Calculated properties

| Crystal | Symmetry | Case | Theory | Result |
|---|---|---|---|---|
| 4H-ZnS | P63mc | Re substituting for Zn (site 2 of 2), 1 in 16 | r2SCAN | net spin magnetic moment per cell 0.942 μB; maximum local spin moment 0.434 μB |
| Co1 Mo1 P2 | P6$_{3}$/mmc | - | PBEsol | E$_{form}$ -0.74 eV per atom |